Computed values

When scandium niobate [I-4m2, No. 119] is calculated with r2SCAN meta-GGA, the a is 3.937 Å, the cell length c is 10.22 Å, the density ρ is 4.230 g/cm^3, the mean distance to the closest neighbouring atom is 1.992 Å and the average distance from Sc to its 6 nearest neighbors is 2.113 Å.
When Ti2CS MAX phase is calculated with PET-OMat-S (machine-learned potential), the ΔE_f is -1.28 eV atom⁻¹.
We ran MACE-MPA-0 (machine-learned potential) on the neutral copper interstitial (Cu_i) in B1 calcium telluride (Te-rich environment, 32 atoms per supercell) and found that its formation enthalpy is 1.12 eV.
We ran DFT (PBEsol) on GaAlN2 [C222, No. 21] (biaxially strained by -1.5% in the (110) plane ({100} in cubic notation)) and found that its a is 4.377 Å, its unit-cell edge length b is 4.513 Å and its cell length c is 4.356 Å.